At the r2SCAN+rVV10 level, a surface Cu atom (bonded to H and 9 Cu, and to Si of the adsorbate; 0.1 Å above the adsorbate-free surface's top heavy atom) beside reacted SiH3Cl (split into ClH2Si (on Cu) and H (on Cu)) on bare Cu(111) surface (coverage 1.14 per nm²) (remark: other products may be lower) shows a bond length d(Cu-H) of 1.71 angstrom, a Cu-Cu bond length (min) of 2.49 angstrom, a maximum Cu–Cu bond length of 2.60 angstrom and a length of the Cu-Si bond to the adsorbed species of 2.37 angstrom.